Calculated properties

compound  symmetry  lab value  method  remark  linear birefringence
BeAlSiO4(OH)  P21/c  size of the birefringence = 0.02 (euclase, at 589 nm)  DFT-r2SCAN  of the electrons alone, at long wavelengths  0.0189
rhombohedral praseodymium orthoaluminate  -  -  DFT-r2SCAN  of the electrons alone, at long wavelengths  0.0209
FeBr2  P-3m1  -  PBEsol+U  of the electrons alone, at long wavelengths, on the crystal relaxed again in that  0.297
alpha-nitrate of potash  Pnma  size of the birefringence = 0.172 (niter, single crystal, at 589 nm)  DFT-r2SCAN  of the electrons alone, at long wavelengths  0.161